DFT results

| compound | symmetry | case | observed | functional | result |
|---|---|---|---|---|---|
| RuSn2 | I4/mcm | Fe substituting for Ru, 1 in 8 | - | HSE06 | DOS within ~0.4 eV of E_F 0.397 states/eV per atom; spin polarization near E_F -8.31 %; net spin magnetization integrated over the cell 3.491 Bohr magnetons; largest atomic spin magnetic moment 3.007 Bohr magnetons |
| triclinic Y6As2PS3 | P-1 | - | - | HSE12s | DOS within ~0.4 eV of E_F 0.281 states/eV per atom |
| tetragonal In3Pd12Hf | P4/mmm | - | - | HISS | DOS within ~0.4 eV of E_F 0.285 states/eV per atom |
| trigonal ordered PtS0.75Te1.25 | P3m1 | substitutional Se impurity at the Te site (site 2 of 5), on 1 of 20 sublattice sites | - | rVV10 | DOS within ~0.4 eV of E_F 0.391 states/eV per atom |
| orthorhombic ordered Mg3PdAl0.5Ga0.5 | Pmm2 | - | - | r²SCAN | DOS within ~0.4 eV of E_F 0.344 states/eV per atom |
| hexagonal Pd3Pt3Ti2 | P63/mmc | neutral Pt antisite on the Pd site, 48-atom supercell | - | optB88-vdW | DOS within ~0.4 eV of E_F 0.449 states/eV per atom |
| orthorhombic PtYMg5 | Cmcm | substitutional Zn impurity at the Pt site, on 1 of 6 sublattice sites | - | HSE06 | DOS within ~0.4 eV of E_F 0.413 states/eV per atom |
| tetragonal Pd5YSi | P4/mmm | substitutional Au impurity at the Pd site (12-fold site), on 1 of 20 sublattice sites | - | WC | DOS within ~0.4 eV of E_F 0.190 states/eV per atom |
| tetragonal Al4GaRhSc | P4/mmm | substitutional In impurity at the Al site, on 1 of 16 sublattice sites | - | vdW-DF3-opt1 | DOS within ~0.4 eV of E_F 0.297 states/eV per atom |
| ScHfIrRh | F-43m | neutral Hf-on-Rh antisite, 32-atom cell | - | PBEsol | DOS within ~0.4 eV of E_F 0.710 states/eV per atom |
| trigonal ordered In0.5Al0.5P0.5Sb0.5 | P3m1 | substitutional Bi impurity at the Sb site, x_Bi = 25% | - | PBEsol | DOS within ~0.4 eV of E_F 0.176 states/eV per atom |
| Nb5Se4 | I4/m | Ga substituting for Nb (7-fold site), 1 in 15 | - | r²SCAN | DOS within ~0.4 eV of E_F 0.491 states/eV per atom |
| rhombohedral InRu4Nb3 | R-3m | substitutional vanadium impurity at the Nb site (8-fold site), on 1 of 12 sublattice sites | - | MS1 | DOS within ~0.4 eV of E_F 0.896 states/eV per atom; spin polarization near E_F 4.78 %; net spin magnetization integrated over the cell 2.375 Bohr magnetons; largest atomic spin magnetic moment 1.721 Bohr magnetons |
| monoclinic AgPd4O8 | C2/m | - | - | r²SCAN | DOS within ~0.4 eV of E_F 0.526 states/eV per atom |
| trigonal Sc3C2 | P-3m1 | - | - | PBEsol | DOS within ~0.4 eV of E_F 0.470 states/eV per atom |
| monoclinic ordered Sn0.2Ge0.6Si0.2 | Cm | neutral Si vacancy (site 2 of 2), 30-atom supercell | - | HISS | DOS within ~0.4 eV of E_F 0.162 states/eV per atom |
| L12 MnNi3 | Pm-3m | - | ordered moment 3.2 μB (for Mn, ordered alloy) | OFR2 | DOS within ~0.4 eV of E_F 0.931 states/eV per atom; spin polarization near E_F 7.28 %; largest atomic spin magnetic moment 3.337 Bohr magnetons |
| orthorhombic VTi2ZrN4 | F222 | neutral Ti vacancy (site 2 of 2), 32-atom supercell | - | r2SCAN+rVV10 | DOS within ~0.4 eV of E_F 0.320 states/eV per atom; spin polarization near E_F 4.65 %; net spin magnetization integrated over the cell 0.763 Bohr magnetons; largest atomic spin magnetic moment 1.724 Bohr magnetons |
| Ca3Cu2Zn2Sb4 | P-3m1 | neutral Zn-on-Sb antisite (4-fold site), 44-atom cell | - | LDA | DOS within ~0.4 eV of E_F 0.179 states/eV per atom |
| HfTa2Nb2C5 | C2/m | neutral C interstitial, 30-atom cell | - | r2SCAN+SOC | DOS within ~0.4 eV of E_F 0.286 states/eV per atom |
| monoclinic Co2Ru7Mo | Cm | - | - | HSE06 | DOS within ~0.4 eV of E_F 0.774 states/eV per atom |
| Pd5In | R32 | neutral B interstitial, 24-atom cell | - | MS-PBEl | DOS within ~0.4 eV of E_F 0.665 states/eV per atom |
| Mg3Au2In2Ge2 | Cm | - | - | MS1 | DOS within ~0.4 eV of E_F 0.307 states/eV per atom |
| SrCaIr2Si2 | P4mm | neutral Si vacancy (site 1 of 2), 24-atom cell | - | r²SCAN | DOS within ~0.4 eV of E_F 0.473 states/eV per atom |